DFT results

SrCeI4 [C2/c] by r2SCAN+U -> F_vib including zero-point energy at 50 K 12 meV per atom, F_vib including zero-point energy at 100 K 3 meV per atom, F_vib including zero-point energy at 200 K -33 meV per atom, F_vib including zero-point energy at 298 K -80 meV per atom, F_vib including zero-point energy at 600 K -271 meV per atom, F_vib including zero-point energy at 1000 K -584 meV per atom
Sm2SnS5 [Pbam, No. 55] by DFT (r2SCAN) -> F_vib including zero-point energy at 50 K 35 meV per atom, F_vib including zero-point energy at 100 K 32 meV per atom, F_vib including zero-point energy at 200 K 15 meV per atom, F_vib including zero-point energy at 298 K -12 meV per atom, F_vib including zero-point energy at 600 K -138 meV per atom, F_vib including zero-point energy at 1000 K -364 meV per atom